crystal	case	method	remark	result
elementary step NH2NH* → NHNH* + H* on F-covered Ru(0001) with 9.8 preadsorbed F atoms per nm²	1.02 nm² cell	rev-vdW-DF2	-	breaking N-H bond distance at the TS 1.58 Å; rigid-slab imaginary frequency at the first-order saddle point, given as a positive number 1167 cm⁻¹; Bader charge on the adsorbate in the transition state (net) -0.05 e; zero-point vibrational energy correction to the forward reaction barrier -0.26 eV
CH3NH(ads) → CH3N(ads) + H(ads) on the Mo(111) surface	-	rev-vdW-DF2	-	breaking N-H bond distance at the TS 1.50 Å; rigid-slab imaginary frequency at the first-order saddle point, given as a positive number 1347 cm⁻¹; Bader charge on the adsorbate in the transition state (net) -0.91 e; zero-point vibrational energy correction to the forward reaction barrier -0.22 eV
reaction Ti(N(CH3)2)2(NH2)Cl* → Ti(N(CH3)2)2(HCl)(NH)* on N/Ti-terminated TiN(100)	-	rev-vdW-DF2	-	breaking N-H bond distance at the TS 2.90 Å; Cl–H distance in the transition state, forming bond 1.30 Å; rigid-slab imaginary frequency at the first-order saddle point, given as a positive number 207 cm⁻¹; Bader charge on the adsorbate in the transition state (net) -0.38 e; zero-point vibrational energy correction to the forward reaction barrier -0.23 eV
the reaction N2H4* + Cl* → NH2NH* + HCl* on Ir(111)	-	rev-vdW-DF2	-	breaking N-H bond distance at the TS 2.55 Å; H–Cl distance in the transition state, forming bond 1.31 Å; rigid-slab imaginary frequency at the first-order saddle point, given as a positive number 268 cm⁻¹; Bader charge on the adsorbate in the transition state (net) -0.11 e; zero-point vibrational energy correction to the forward reaction barrier -0.16 eV
the reaction NH2* → NH* + H* on Ni-terminated δ-Ni2Si(100) (axes b < a < c)	-	rev-vdW-DF2	-	breaking N-H bond distance at the TS 1.49 Å; rigid-slab imaginary frequency at the first-order saddle point, given as a positive number 1013 cm⁻¹; Bader charge on the adsorbate in the transition state (net) -0.89 e; zero-point vibrational energy correction to the forward reaction barrier -0.18 eV
the reaction NH2* → NH* + H* on Si-terminated NbSi2(10-12)	-	rev-vdW-DF2	the surface itself rearranges	breaking N-H bond distance at the TS 1.46 Å; rigid-slab imaginary frequency at the first-order saddle point, given as a positive number 1326 cm⁻¹; Bader charge on the adsorbate in the transition state (net) -1.11 e; zero-point vibrational energy correction to the forward reaction barrier -0.20 eV
MoO2(NH2)Br2* → MoO2(NH)Br2* + H* on the Mo/N-terminated β-Mo2N(001) surface	-	rev-vdW-DF2	-	breaking N-H bond distance at the TS 1.39 Å; rigid-slab imaginary frequency at the first-order saddle point, given as a positive number 1311 cm⁻¹; Bader charge on the adsorbate in the transition state (net) -1.76 e; zero-point vibrational energy correction to the forward reaction barrier -0.21 eV
the reaction CH3NH* → CH3N* + H* on Co/Si-terminated CoSi(100)	-	rev-vdW-DF2	-	breaking N-H bond distance at the TS 1.53 Å; rigid-slab imaginary frequency at the first-order saddle point, given as a positive number 1040 cm⁻¹; Bader charge on the adsorbate in the transition state (net) -0.94 e; zero-point vibrational energy correction to the forward reaction barrier -0.20 eV